First-principles data

When a nanosheet of matlockite-type SrFI (1-layer) is calculated with PBE+D3(BJ), the effective mass of electrons is 0.38 m_0. We ran revPBE+D3(BJ) on In2AlGaO6 (R3) and found that its effective mass of electrons is 0.23 m_0.